{"formula": "amorphous In-Ga-O with In:Ga = 1:1", "case": "O atom (bonded to 3 In and 1 Ga; 3.34 Å from the defect) at interstitial H (charge +1; as a hydroxyl; nearest metals In at 2.7 Å, In at 2.7 Å, In at 2.9 Å, Ga at 2.9 Å and In at 3.0 Å)", "xc": "DFT (r2SCAN)", "remark": "such values missed their lab check; a learned potential made the glass", "¹⁷O C_Q [MHz]": -1.87, "EFG asymmetry parameter η": 0.65}
{"formula": "Ru(0001) (clean surface)", "case": "reaction Ru(dmbd)(CO)3 → Ru(dmbd)(CO)3* (between the inhibitors; Ru(dmbd)(CO)3 = tricarbonyl(2,3-dimethylbutadiene)ruthenium) at a full inhibitor layer of aniline (bound by aniline → C6H6N* + ½ H2; 1.9 per nm²), 1.57 nm² cell", "xc": "rev-vdW-DF2//r²SCAN+rVV10", "remark": "not checked against measurements; other bonds change too", "E(adsorbed products) − E(separated reactants) [eV]": -3.18}
{"formula": "Si", "case": "Y on a lattice site, in its lowest form at each charge", "xc": "DD-r²SCAN", "defect relaxation volume for q = 0 [Å³]": 12.0, "minimum dE_f/dε over defect orientations for biaxial tensile strain in the (001) plane, charge state 0 [meV/%]": -131, "max. slope of formation energy vs. (001) biaxial tensile strain across orientational variants of the defect, charge 0 [meV/%]": -75, "strain derivative of the defect formation energy for uniaxial stress along [110] (tensile strain positive), charge state 0, minimum over defect orientations [meV/%]": -85, "strain derivative of the defect formation energy for uniaxial stress along [110] (tensile strain positive), charge state 0, maximum over defect orientations [meV/%]": -29}
{"formula": "HNMe2 adsorbed on bare InP(110)", "case": "coverage 0.68 per nm², intact", "xc": "HSE06-D3//r²SCAN+rVV10", "remark": "the same calculation in r2SCAN+rVV10 missed its lab check", "adsorption energy (negative if bound) [eV]": -1.47}
{"formula": "a regular Si-O bond near the interface of amorphous SiO2 on amorphous InGaZnO4 (model 2)", "case": "2.1 Å into the amorphous SiO2 from interface 1, total charge 0, reaction: Si-O + HF → Si-F + H-O", "xc": "RPBE", "remark": "one path at one site in one model; may include a change elsewhere in the stack; not checked against measurements", "ΔE_IS vs. neutral site + HF(g) [eV]": 0.53, "energy of the transition state with respect to the neutral site plus free HF [eV]": 2.31, "formation energy of the final state from the neutral site and gas-phase HF [eV]": 1.56}
{"formula": "cubic O₃Y₂", "sg": "Ia3̄, no. 206", "case": "S incorporated on the O sublattice", "xc": "r²SCAN with HSE06 band edges", "remark": "an unsure finite-size correction; the host's gap may be too narrow", "(+6/+4) defect level above the top of the valence band [eV]": 0.87, "(+6/+4) defect level below the bottom of the conduction band [eV]": 4.79, "(+4/+2) defect level above the top of the valence band [eV]": 0.93, "(+4/+2) defect level below the bottom of the conduction band [eV]": 4.72}
{"formula": "an isolated pair of neutral Si and Au atoms", "case": "lowest electronic state found, relative to the separate atoms", "xc": "scalar-relativistic Hartree-Fock", "remark": "not checked against measurements", "pair potential V(r) at r = 2 Å [eV]": -0.315}
{"formula": "thermal ALD of CoSi₂ on Si-terminated CoSi₂(111) using CoCl₂(TMEDA) followed by SiH₃CH₃", "case": "doses: 10 Pa for 2 s then 100 Pa for 10 s, with 5 s purges, tmeda: tetramethylethylenediamine", "xc": "a mean-field microkinetic model on r²SCAN+rVV10//rev-vdW-DF2 (worse than guessing on published processes)", "remark": "this model missed its lab check; growth from the precursor alone may be false; the precursor already loosens a ligand as it lands; the model has no sink for the precursor's carbon, so any that stays limits growth; some by-products' volatility is assumed; saturation is unsure, as dense layers rebuild the surface; the window has gaps; a dose's limit may be the assumed depth at some temperatures", "minimum temperature of the ALD window, scanned from 50 to 400 °C [°C]": 300}
{"formula": "NH₂/NH-terminated β-Si₃N₄(0001) (6.0 NH₂ nm⁻², 6.0 NH nm⁻²)", "case": "reaction N-H* + SiH(NMe2)3 → N-SiH(NMe2)2* + HNMe2 (first ligand exchange), 1.50 nm² cell", "xc": "transition-state theory on HSE06-D3(BJ)//r²SCAN+rVV10", "remark": "r2SCAN+rVV10 missed its lab check on barriers", "base-10 logarithm of the rate constant (s⁻¹) at 100 °C, with the adsorbed state as the initial state": -6.3, "base-10 logarithm of the rate constant (s⁻¹) at 200 °C, with the adsorbed state as the initial state": -2.3, "base-10 logarithm of the rate constant (s⁻¹) at 300 °C, with the adsorbed state as the initial state": 0.3, "base-10 logarithm of the rate constant (s⁻¹) at 400 °C, with the adsorbed state as the initial state": 2.1}
{"formula": "gaseous GeMeBr2", "case": "name: dibromo(methyl)germanium", "xc": "ωB97X-D3(BJ)", "net atomic charge of germanium in the Hirshfeld scheme [e]": 0.31, "methyl ligand charge (Hirshfeld) [e]": -0.03, "Hirshfeld (stockholder) charge of each Br atom [e]": -0.14, "Hirshfeld N_α − N_β for the Ge atom": 0.61, "Hirshfeld spin population on CH₃": 0.14, "Hirshfeld spin population ρ_spin of each Br": 0.13}
{"formula": "porous OSG (SiCOH) network of composition Si₂₇C₁₈O₄₅H₅₄ with three Si atoms for every two methyl groups", "case": "one HCl molecule, at one cell's lowest site, centred 3.08 Å from the nearest atom of the undisturbed glass, closest contact H to O 1.89 Å, at rest", "xc": "r²SCAN+rVV10", "remark": "the glass is a bond-switching model", "harmonic vibrational frequency of the guest's highest mode with the glass atoms frozen [1/cm]": 2640, "2nd highest harmonic normal-mode frequency of the gas species with the glass network fixed [1/cm]": 510, "3rd largest harmonic wavenumber of the guest species with the host immobilized [1/cm]": 410, "4th highest harmonic vibrational wavenumber of the guest in the rigid glass [1/cm]": 90, "5th highest harmonic vibrational wavenumber of the guest in the rigid glass [1/cm]": 50, "6th highest harmonic vibrational wavenumber of the guest in the rigid glass [1/cm]": 20}
{"formula": "Si₄₀O₇₀ model of amorphous SiOₓ with x = 1.75", "case": "one H2 molecule, at one cell's bottleneck, in a ring of 7 Si and 5 O atoms, centred 1.91 Å from the nearest atom of the undisturbed glass, closest contact H to O 2.19 Å", "xc": "r²SCAN+rVV10", "remark": "the glass is a bond-switching model", "jump length across the barrier [Å]": 8.2, "largest net atomic displacement in the glass network on barrier crossing [Å]": 0.0, "single-jump E_a from the less stable side (coarser settings) [eV]": 0.64, "single-jump E_a from the more stable side (coarser settings) [eV]": 0.65}
{"formula": "TiBr₄* → TiBr₃* + Br* on Si-terminated C54-TiSi₂(111) with 10.3 Cl/nm² preadsorbed", "case": "1.36 nm² cell", "xc": "RPBE//rev-vdW-DF2", "remark": "the surface itself rearranges; the layer rearranges into a lower form than its reference; it may split as it lands; the layer has a lower arrangement that the search missed; the saddle has no imaginary mode on a rigid slab; counts from the reactant's rearranged layer; the top may be too high, as its layer is in a higher form than the reactant's; may include a further rebuilding of the surface; the reactant is unbound in this method, so this means little", "transition-state energy relative to the adsorbed reactant [eV]": 1.85}
{"formula": "Al3Ta", "sg": "I4/mmm", "case": "interstitial Ta, D022 structure", "xc": "DFT (r2SCAN)", "remark": "this method missed its lab check on diffusion in compounds; its lowest form is Ta on Al's site plus Al interstitial", "saddle-point energy relative to the unreconstructed defect, along c [eV]": 0.72}
{"formula": "Al₂O₃/As-terminated In₀.₅Ga₀.₅As(001)", "case": "Al atom (bonded to 4 O at 1.71 to 1.88 Å; 5.8 Å into the amorphous Al2O3 from the interface) in a stack", "xc": "PBEsol ΔSCF on HSE06 geometries", "remark": "atoms' shifts narrowly missed their lab check; one small model of the interface; the alloy is an ordered stand-in; the frozen core made Al's shifts 12% off in test molecules", "Al 2p XPS peak shift towards higher binding energy from the average position inside the amorphous Al₂O₃ [eV]": -0.31, "ΔE_B(Al 2p, initial state) relative to the amorphous Al₂O₃ interior mean [eV]": -0.41, "final-state (relaxation) component of the Al 2p chemical shift referenced to the mean peak position inside the amorphous Al₂O₃ [eV]": 0.10}
{"formula": "amorphous SiO₂ with 4.1 OH/nm²", "case": "reaction [C4H10O3P]* + Ru(tmm)(CO)3 → [C4H10O3P]Ru(tmm)(CO)2* + CO (Ru(tmm)(CO)3 = tricarbonyl(trimethylenemethane)ruthenium) at a full inhibitor layer of butylphosphonic acid (bound by BuPO3H2 + OH* → PC4H10O3* + H2O; 3.4 per nm²), less one molecule per cell,, 1.45 nm² cell", "xc": "HSE06-D3(BJ)//r²SCAN+rVV10", "remark": "not checked against measurements; an unconfirmed saddle; one patch of a glass that a learned potential made; the slab has a lower form", "TS energy relative to separated reactants [eV]": 1.03, "activation barrier relative to the adsorbed state [eV]": 1.74}
{"formula": "zinc-blende-type AlN alloyed with Mg and V at cation fractions of 4.17% and 2.08%, respectively", "case": "stress-free, one quasi-random Al45Mg2VN48 cell", "xc": "DFT (LDA)", "remark": "not checked against measurements", "a lattice parameter [Å]": 4.357}
{"formula": "the gas-phase dissociative ionization e⁻ + InMeI → InMe + I⁺ + 2 e⁻", "xc": "CCSD(T)//ωB97X-D3(BJ)", "remark": "not checked against measurements", "thermochemical reaction threshold ΔE(0 K) [eV]": 11.81}
{"formula": "reaction Ti(CH3CH(CH3)O)* + H* → Ti* + CH3CH(CH3)OH* on Al-terminated Al3Ti(110)", "xc": "harmonic transition-state theory on optB88-vdW//rev-vdW-DF2", "remark": "the same calculation in rev-vdW-DF2 missed its lab check on barriers; only an estimate, as no saddle converged", "lg(k_f/s⁻¹) at 200 °C, site-normalised, unit coverages": -10.2, "lg(k_f/s⁻¹) at 300 °C, site-normalised, unit coverages": -6.2, "lg(k_f/s⁻¹) at 400 °C, site-normalised, unit coverages": -3.3, "common logarithm of the rate constant of the back reaction in s⁻¹ per site, at 300 °C and unit coverages": 8.2}
{"formula": "the reaction Mo((CH3)3CN)2Cl2* + Al(CH3)3* → Mo((CH3)3CN)2Cl* + Al(CH3)3Cl* on Mo(110)", "xc": "RPBE//rev-vdW-DF2", "remark": "this method puts whole depositions too far uphill; a pose with a barely broken bond is lower", "Δ_rE for separately adsorbed species [eV]": 0.58}
{"formula": "Rh substituted at the Ti position in non-crystalline Ti₄₂C₁₇N₄₁", "case": "mean over sites", "xc": "DFT (r2SCAN)", "remark": "a learned potential made the glass", "net atomic charge of Rh from Bader analysis [e]": 0.44, "volume assigned to rhodium by Bader partitioning of the charge density [Å³]": 14.8, "magnetic moment of Rh [μB]": 0.0, "nearest-neighbour distance from Rh [Å]": 2.03}
{"formula": "the reaction Al(C2H5)(EtCp)* → Al(C2H5)* + (EtCp)* on Al-terminated RuAl(100)", "xc": "RPBE//rev-vdW-DF2", "transition-state energy relative to the adsorbed reactant [eV]": 0.45}
{"formula": "fcc Rh(100) capped with an ordered single layer of O at one atom per primitive surface unit cell", "case": "primitive surface cell", "xc": "LAK + Boltzmann transport", "remark": "the same calculation in r2SCAN missed its lab check; the layer's order was imposed; the layer has no moiré or disorder to scatter from", "complement of the specularity parameter, 1 - p (0 for specular scattering)": 0.414, "surface-scattering contribution to the resistivity–thickness product per surface, thick-film limit [μΩ cm nm]": 2.73}
{"formula": "elementary step BHN(C(CH₃)(NCH₃))(CH₃)* → BN(C(CH₃)(NCH₃))(CH₃)* + H* on the (111) surface of copper", "xc": "r²SCAN+rVV10//rev-vdW-DF2", "remark": "the same calculation in rev-vdW-DF2 missed its lab check", "transition-state energy relative to the adsorbed reactant [eV]": 0.32}